First-principles data

At the DFT-HSE06 level, silicon interstitial close to the SiO2/Si3N4 interface (1.8 Å into the amorphous SiO2 from interface 1, bonded to 1 N + 2 O + 1 Si at charge +2, bonded to 2 O + 2 Si at charge 0) (remark: one site in one model; a metastable level; includes a wider rearrangement of the stack; the defect moves or rebonds away from this site; not converged with the cell's size; this method missed its lab check; includes rebonding) shows a mass-weighted structural difference between the equilibrium geometries in charge states +2 and +1 of 23.9 amu^½ Å.
At the r2SCAN on HSE06 geometries level, Cl on C's site next to Si on C's site in 4H-SiC (P63mc) (4H polytype, charge +2, spin 1/2, on the hexagonal site of C and the quasi-cubic site of C, about Cs symmetry, nucleus: Si with 4 C at 1.88 to 1.92 Å and 1 Si at 2.62 Å, 2.62 Å from the atom with the most spin) (remark: the isotropic part lacks core polarization) shows a ²⁹Si isotropic hyperfine coupling constant of 2.98 MHz and a ²⁹Si anisotropic hyperfine parameter b (with A∥ = a + 2b) of -1.39 MHz.
According to r2SCAN+rVV10//rev-vdW-DF2, the reaction Mo(N(CH3)2)4* → Mo(N(CH3)2)3* + N(CH3)2* on Si-terminated tetragonal MoSi2(112) (remark: this method puts whole depositions too far uphill) has a reaction energy with each species adsorbed separately of -2.62 eV.
At the HSE06 ΔSCF level, an O atom (bonded to 1 Fe at 2.07 Å and 3 In at 2.16 to 2.20 Å; bonded to the added Fe; 5.1 Å into the bixbyite In2O3 from the interface) at Fe on In's site with added H (charge +1; spin moment 5 μB; 3.8 Å into the bixbyite In2O3 from the interface) in a stack of amorphous Al2O3 on bixbyite In2O3(001) (remark: atoms' shifts narrowly missed their lab check; one small model of the interface; the mean of any spin-split line) shows a core-level O 1s binding-energy shift (relative to the mean line inside the bixbyite In2O3 without the defect) of 0.54 eV.
At the B3LYP-D4/C-PCM level, the aqueous cleavage of the Si-O bond of Si(OH)2F-OSi(OH)3 (a cluster model of SiO2) by HF2⁻ (3 further explicit waters, etchant at 1 mol/L, associative path) (remark: this method missed its lab check) shows a Gibbs free energy increase at 25 °C between the two points that define the ωB97M-V barrier of 55.9 kJ mol⁻¹.
At the r2SCAN + one-dimensional multiphonon theory with HSE06 coupling level, C on O's site next to La on Hf's site in monoclinic HfO2 (P21/c) (on the O site with 3 Hf neighbours at a mean 2.08 Å, net spin 2 μB at charge +1 and 1 μB at charge 0, in a metastable form at charge 0) (remark: it has rearranged away from the named sites; one charge is never the lowest (negative U); other routes probably dominate; such values missed their lab check badly, and real capture can be far faster) shows an electron capture cross section by direct multiphonon emission at 300 K for the defect in charge state +1 of 1e-21 cm².
At the r2SCAN ΔSCF level, an oxygen divacancy (Vac_O–Vac_O) in HfSiO4 (I4_1/amd, no. 141) (charge +2, atom: Hf with 6 O at 2.09 to 2.15 Å, 2.4 Å from the defect) (remark: such values missed their lab check, which had only other elements; the frozen core may make Hf's shifts 10 to 20% too large) shows a Hf 4f core-level shift (CLS) referenced to the ideal bulk crystal of 0.73 eV, an initial-state Hf 4f binding-energy shift with respect to the pristine crystal of 0.82 eV and a final-state term of the Hf 4f CLS (referenced to the defect-free bulk) of -0.09 eV.
At the rev-vdW-DF2 level, N2H4* decomposition to 2 NH2* on the (111) surface of iridium already carrying 1.9 cyclopentadienyl (Cp) groups per square nanometer (periodic surface cell of 1.61 square nanometres) (remark: not checked against measurements; the layer rearranges into a lower form than its reference; the layer has a lower arrangement that the search missed) shows a reaction energy with each species adsorbed separately of -0.91 eV.
At the harmonic transition-state theory on RPBE//rev-vdW-DF2 level, SiH3CH3* → SiH2CH3* + H* on Ni/Si-terminated NiSi(111) with 1.3 iPr-amd per nm² (1.54 nm² cell, iPr-amd: N,N'-diisopropylacetamidinate) (remark: only an estimate, as no saddle converged) shows a lg(k_rev/s⁻¹) at 300 °C, site-normalised, unit coverages of 0.6 and a base-10 logarithm of the reaction probability per incident gas molecule at 300 °C, if not blocked by the layer of -13.0.
At the PBE0-D3(BJ)/SMD//B3LYP-D4 with no outer waters and a literature proton hydration energy level, the aqueous equilibrium [Zr(C4H3O6)(OH)(H2O)3] ⇌ [Zr(C4H3O6)(OH)2(H2O)2]⁻ + H⁺ (ligand, in any protonation state: L-tartrate) (remark: the same calculation in ωB97M-V/SMD missed its lab check; the method's mean absolute error on like measurements is 4.1 log units) shows a pK_a at 25 °C of 7.7.
According to r2SCAN ΔSCF on HSE06 geometries, a Si atom (bonded to 1 F at 1.61 Å, 2 Ge at 2.34 to 2.35 Å and 1 Si at 2.42 Å; bonded to the added F; 0.7 Å into the Si0.75Ge0.25 from the Si0.75Ge0.25/SiO2 interface at the channel's lower face) at a Si dangling bond (backed by two Ge and one Si) with added F (charge 0; at the Si0.75Ge0.25/SiO2 interface at the channel's lower face) in a stack of HfO2/SiO2 on strained Si0.75Ge0.25(001) lattice-matched in plane to Si (remark: atoms' shifts narrowly missed their lab check; one small model of the interface; the alloy is an ordered stand-in; the frozen core made Si's shifts 12% too large in test molecules) has a Si 2p CLS vs. the mean BE in the defect-free Si0.75Ge0.25 interior of 1.08 eV.
At the DD-r2SCAN level, Ag on Sn's site in rutile SnO2 (P42/mnm) (net spin 0 μB at charge +1 and 1 μB at charge 0) (remark: a lower electronic state was found; such values missed their lab check) shows a vertical PL energy, conduction band electron captured by the defect at q = +1 of 1.80 eV, an E_abs for electron photoemission to the conduction band from q = 0 (vertical) of 3.62 eV, a vertical transition energy for radiative hole capture, initial charge state 0 of 0.37 eV and a vertical photoionisation energy for hole release from charge state +1 of 2.19 eV.